Simulation summary

compound; system; method; remark; ligand-uptake reaction energy [eV]
chlorinated monoclinic HfO2(-111), with 9.2 Cl per nm²; reaction Hf* + Cl* + HNMe2(g) → Hf(NMe2)* + HCl(g) at a top Hf atom (originally bonded to 4 O and 3 Cl), 1.31 nm² cell; ωB97M-V//r2SCAN+rVV10; "not checked against measurements; includes the strain of a crowded layer; may include a rearrangement of the surface"; 0.57
bare amorphous Al2O3; reaction Al* + CH3COOH(g) → Al(CH3COO)* + H* (on O) at a top Al atom (originally bonded to 3 O), 1.11 nm² cell; rev-vdW-DF2//r2SCAN+rVV10; "not checked against measurements; one patch of a glass that a learned potential made"; -2.56
α-AlF3 (11-20); reaction AlCl* + F* + SiCl4(g) → AlCl2* + SiFCl3(g) at a top Al atom (originally bonded to 5 F), 1.39 nm² cell; RPBE//r2SCAN+rVV10; "not checked against measurements; a state may be metastable"; 0.53
fluorinated (010)-oriented beta-phase Ga2O3, fluorine areal density 11.6×10¹⁴ cm⁻²; reaction Ga* + F* + H2(g) → GaH* + HF(g) at a top Ga atom (originally bonded to 3 F and 2 O), 1.37 nm² cell; RPBE//r2SCAN+rVV10; "not checked against measurements; a state may be metastable; the surface is metastable, as it has a lower form"; 0.16